Calculated properties

[transition-state theory on optB88-vdW//r2SCAN+rVV10] amorphous SiO2 with 4.1 OH per nm², reaction O-H* + HfCp2Me2 → O-Hf(C5H5)2Me* + CH4 (HfCp2Me2 = bis(cyclopentadienyl)dimethylhafnium) at a full inhibitor layer of butylphosphonic acid (bound by BuPO3H2 + OH* → PC4H10O3* + H2O; 3.4 per nm²), 1.45 nm² cell, gas at 10 Pa (remark: not checked against measurements; from a constrained structure, not a true saddle; one patch of a glass that a learned potential made; the slab has a lower form; with estimated vibrations): base-10 logarithm of the unimolecular rate constant from the adsorbed state in s⁻¹ at 250 °C = -19.5